Within r2SCAN, Ba2PdZn7 (P-4m2) is found to have a bulk resistivity times mean free path along the axis where the product is largest of 23.3 ×10⁻¹⁶ Ω m².

Within r2SCAN, Y4Ga2O9 (Pbcn) is found to have an energy above the ground-state hull of 71 meV atom⁻¹, an E_coh of 6.42 eV atom⁻¹ and a crystallographic density D_x of 5.60 g cm⁻³.

Within r2SCAN, Zr6NiTe2 (P-62m) is found to have a volume-normalized absorption cross section of a small nanosphere in water (400–700 nm) of 14 μm²/μm³ and a volume-normalized absorption cross section of a small nanosphere in water (700–1350 nm) of 4.6 μm²/μm³.

Within r2SCAN, Cr2GaC (chromium gallium carbide) (R3m) is found to have an average net Bader charge per Cr atom of 0.93 e, an average net Bader charge per Ga atom of -0.34 e and an average net Bader charge per C atom of -1.53 e.

Within r2SCAN, CaAg2Ga (Pnma) is found to have a ħω_p (intraband, unscreened) of 2.92 eV, an unscreened plasma energy (minimum over polarisation directions) of 2.17 eV, a lowest plasmon energy of 9.53 eV, a localized surface plasmon resonance quality factor −ε_1/ε_2 at 633 nm of 0.29, a fraction of incident sunlight absorbed by an opaque specimen of 36 % and a visible light transmittance of a 10 nm film of 23 %.

Within r²SCAN+U+rVV10, CrLi3Na3Br8 (C2/m) is found to have an opposite-spin valence band edge below the VBM of 1.91 eV and an opposite-spin conduction band edge above the CBM of 2.21 eV.

Ag4TeS4 (I4/m) was studied in r2SCAN, where its elastic stiffness C11 equals 67.3 GPa, its elastic stiffness C12 equals 54.1 GPa, its elastic stiffness C13 equals 50.9 GPa, its elastic stiffness C33 equals 53.0 GPa, its elastic stiffness C44 equals 1.5 GPa and its elastic stiffness C66 equals 27.7 GPa.

Ta2HfSi (Cmcm) was studied in r2SCAN, where its bulk resistivity times mean free path along the axis where the product is largest equals 24.0 ×10⁻¹⁶ Ω m².

NiTaZr (Fmmm) was studied in r2SCAN, where its distance between nearest nickel atoms equals 2.50 angstrom, its closest Ta–Ni contact distance equals 2.66 angstrom and its closest Zr–Ni contact distance equals 2.70 angstrom.

Ni2Ca3As4 (C2/m) was studied in r2SCAN, where its density of states at the Fermi level equals 0.40 per eV per atom.

Within r2SCAN, MnSiN2 (manganese silicon nitride) (Pna21) is found to have a DOS effective mass m_d* of the conduction band of 5.5 m_e, a conduction band effective density of states N_c at 300 K of 3.2e+20 cm⁻³, a CB1–CB2 separation within the CBM spin channel of 0.02 eV, an effective hole mass of 1.3 m_e, a m_h* (DOS) of 2.5 m_e and a VB effective density of states at 300 K of 1e+20 cm⁻³.

Within r2SCAN, GaZr (Cmcm) is found to have a bulk resistivity times mean free path along the axis where the product is largest of 32.0 ×10⁻¹⁶ Ω m².

Within r²SCAN+rVV10, C17H14BFN2O2 (P21) is found to have a m_e* of 8.30 m_e.

Within r2SCAN, CuCs3F6 (C2/m) is found to have an average atomic basin volume of cesium from Bader analysis of 34.5 Å³, an average atomic basin volume of copper from Bader analysis of 7.0 Å³ and an average atomic basin volume of fluorine from Bader analysis of 15.6 Å³.

Sn6Ir4Sc (I-42m) was studied in r2SCAN, where its scandium electric field gradient (V_zz) equals 3.21 ×10²¹ V/m², its asymmetry parameter η of the Sc EFG tensor equals 0.00, its magnitude of e²qQ/h at the Sc site equals 17.1 MHz and its highest ν_NQR(Sc) equals 3.65 MHz.

Within r2SCAN, Zr3Se (Pnma) is found to have an average interband contribution to Im(ε) in the 800–2500 nm range of 38.